{"compound": "In-Ga-O in the amorphous phase (In:Ga at. ratio 1:2)", "system": "Ga atom (bonded to 4 O; to 5 O without the defect; 3.93 Å from the defect) at an O vacancy holding one H (charge -1; as H on metal; the missing O was bonded to 3 Ga; nearest metals Ga at 2.0 Å, Ga at 2.0 Å, Ga at 2.6 Å, In at 3.2 Å and Ga at 3.3 Å)", "method": "HSE06 on r2SCAN geometries", "remark": "such values missed their lab check; a learned potential made the glass; metals trap two of the electrons, and in HSE06 such forms are almost never as stable as charge +1", "⁷¹Ga quadrupole coupling C_Q (eQV_zz/h) [MHz]": -19.3}